Computed values

optB88-vdW predicts that the Li<sub>Cd</sub> defect in CdB<sub>4</sub>Sn [Pmmm] (1-in-4 replacement) has a DOS within ~0.4 eV of E<sub>F</sub> of 0.261 states/eV per atom. RPBE predicts that the Pb<sub>Al</sub> defect (site 2 of 3) in InAl<sub>5</sub>As<sub>6</sub> [P-3m1] (x_Pb = 20%) has a DOS within ~0.4 eV of E<sub>F</sub> of 0.336 states/eV per atom.